Computed values

Task: estimate the BLYP result for AsCa₂Cu₂P (P6̄m2) (remark: doubtful: the gap is so narrow that the bands may be crossed or inverted).
Answer: calculated smallest direct gap 0.567 eV

Q: What does DD-r2SCANH give for Cd₄SSe₃ (I4̄2m)?
A: The calculated smallest direct gap is 1.984 eV.

Task: estimate the vdW-DF3-opt2 result for AuKS (Cmcm).
Answer: calculated smallest direct gap 2.269 eV

Q: What does hybrid DFT (HSE06) give for Ba2CaSe3 (P-3m1) (on the lattice of Ba2CaS3)?
A: The calculated smallest direct gap is 2.993 eV.